Calculated properties

Within r2SCAN meta-GGA, Al occupying Si sites at the coincidence-lattice interface of tetragonal WSi$_2$(110) against Ta-terminated TaN(0001) (WC structure) (solute coverage 1 atom per 0.71 nm², 4:9 coincidence cell, 0.2° rotation, TaN strained 3.1% and 2.3%) (remark: not checked against measurements; an idealized interface, with no sites tried inside the TaN) is found to have a segregation energy at the most stable site, relative to a substitutional site in bulk WSi$_2$ (negative = favorable segregation) of -0.19 eV.
Within r2SCAN meta-GGA, W-site Al at the symmetric tilt grain boundary with (114) boundary plane and [1$\bar{1}$0] tilt axis in C11b WSi$_2$ (solute on the W site 1.1 Å away from the interface plane, boundary area of 0.82 nm² per solute atom) (remark: not checked against measurements) is found to have an E$_{seg}$ vs. substitutional solute in bulk WSi$_2$ (E$_{seg}$ < 0: segregation favored) of -1.48 eV.